Calculated properties

formula	method	remark	result
reaction CHCHCCH2O* + O* → CCHCCH2O* + OH* on the Ru(10-11) surface	harmonic transition-state theory on rev-vdW-DF2	this method missed its lab check on barriers	log10 of the forward rate constant in s⁻¹ at 200 °C, per site at unit coverages 0.1; log10 of the forward rate constant in s⁻¹ at 300 °C, per site at unit coverages 2.4; log10 of the forward rate constant in s⁻¹ at 400 °C, per site at unit coverages 4.0; log10 of the backward rate constant in site⁻¹ s⁻¹ at 300 °C and unit coverages 5.9
the reaction SiF3CH3* → SiF2CH3* + F* on Si-terminated C54-TiSi2(111)	harmonic transition-state theory on rev-vdW-DF2	this method missed its lab check on barriers	log10(k_1/s⁻¹), forward step, T = 200 °C 1.7; log10(k_1/s⁻¹), forward step, T = 300 °C 3.5; log10(k_1/s⁻¹), forward step, T = 400 °C 4.7; log10 of the backward rate constant in site⁻¹ s⁻¹ at 300 °C and unit coverages 5.3; log10 γ at 300 °C, γ = reaction probability per gas-surface collision -10.0
CH2CH(CH2)O* → CH2CHCH2* + O* on Mo(111)	harmonic transition-state theory on r2SCAN+rVV10//rev-vdW-DF2	the same calculation in rev-vdW-DF2 missed its lab check on barriers	log10(k_1/s⁻¹), forward step, T = 200 °C 8.9; log10(k_1/s⁻¹), forward step, T = 300 °C 9.7; log10(k_1/s⁻¹), forward step, T = 400 °C 10.3; log10 of the backward rate constant in site⁻¹ s⁻¹ at 300 °C and unit coverages -2.6
C2H2* → 2 CH* on Si-terminated TaSi2(10-12)	harmonic transition-state theory on optB88-vdW//rev-vdW-DF2	the same calculation in rev-vdW-DF2 missed its lab check on barriers	log10(k_1/s⁻¹), forward step, T = 200 °C 5.1; log10(k_1/s⁻¹), forward step, T = 300 °C 6.6; log10(k_1/s⁻¹), forward step, T = 400 °C 7.6; log10 of the backward rate constant in site⁻¹ s⁻¹ at 300 °C and unit coverages 1.9; log10 γ at 300 °C, γ = reaction probability per gas-surface collision 0.0
SiFI3(ads) → SiFI2(ads) + I(ads) on Ni-terminated δ-Ni2Si(100) (axes b < a < c)	harmonic transition-state theory on RPBE//rev-vdW-DF2	-	log10(k_1/s⁻¹), forward step, T = 200 °C 11.6; log10(k_1/s⁻¹), forward step, T = 300 °C 11.9; log10(k_1/s⁻¹), forward step, T = 400 °C 12.1; log10 of the backward rate constant in site⁻¹ s⁻¹ at 300 °C and unit coverages -5.3; log10 γ at 300 °C, γ = reaction probability per gas-surface collision -2.1
the reaction SiHF* → SiF* + H* on Rh(211)	harmonic transition-state theory on rev-vdW-DF2	this method missed its lab check on barriers	log10(k_1/s⁻¹), forward step, T = 200 °C 11.1; log10(k_1/s⁻¹), forward step, T = 300 °C 11.4; log10(k_1/s⁻¹), forward step, T = 400 °C 11.6; log10 of the backward rate constant in site⁻¹ s⁻¹ at 300 °C and unit coverages 0.9
reaction H2O* + F* → HF* + OH* on the Co(0001) surface	harmonic transition-state theory on RPBE//rev-vdW-DF2	-	log10 of the forward rate constant in s⁻¹ at 200 °C, per site at unit coverages 9.7; log10 of the forward rate constant in s⁻¹ at 300 °C, per site at unit coverages 10.0; log10 of the forward rate constant in s⁻¹ at 400 °C, per site at unit coverages 10.2; log10 of the backward rate constant in site⁻¹ s⁻¹ at 300 °C and unit coverages 10.1
the reaction CHC* → CH* + C* on Al-terminated Al3Ta(110)	harmonic transition-state theory on r2SCAN+rVV10//rev-vdW-DF2	the same calculation in rev-vdW-DF2 missed its lab check on barriers; the saddle has no imaginary mode on a rigid slab	log10(k_1/s⁻¹), forward step, T = 200 °C 0.0; log10(k_1/s⁻¹), forward step, T = 300 °C 2.3; log10(k_1/s⁻¹), forward step, T = 400 °C 3.9; log10 of the backward rate constant in site⁻¹ s⁻¹ at 300 °C and unit coverages 9.6